Simulation summary

Task: estimate the r²SCAN+rVV10 result for the etch step H(g) → H (on the site's own Ge), with the surface's Ge-Ge parted (the first reaction of H• near the Ge-Ge chain bond of (*Ge)(*GeH)2GeH) on Ge(110), with one H on each top Ge atom (1.36 nm² cell) (remark: its k-points omit Γ, so the gap may be too wide).
Answer: slab HOMO energy vs. vacuum before the reaction step -4.97 eV and slab LUMO energy vs. vacuum before the reaction step -2.84 eV

Task: estimate the rev-vdW-DF2//r²SCAN+rVV10 result for the removal of one surface atom as GaBr3(g) on partially Br-exchanged GaN(10-10) (6.1 OH per nm² replaced by Br), originally with one OH on each top Ga and one H on each top N (simulation cell with a 0.99 nm² cross-section parallel to the surface) (remark: not checked against measurements; an upper bound).
Answer: energy cost of removal at the easiest site found, with any ligands abstracted from the surface 4.37 eV